DFT results

[HSE06 (relaxed in HSE06)] F on O's site in amorphous InGaZnO4, at an O site originally bonded to Ga at 1.89 Å, Zn at 1.95 Å, In at 2.12 Å (remark: a learned potential made the glass; not checked against measurements; one site in one model): incorporation energy of ½F2 into the O vacancy (initial charge 0, final charge +1, Fermi energy at the CBM, negative if exothermic) = -4.83 eV, incorporation energy of ½F2 into the O vacancy (initial charge +2, final charge +1, Fermi energy at the CBM, negative if exothermic) = -4.94 eV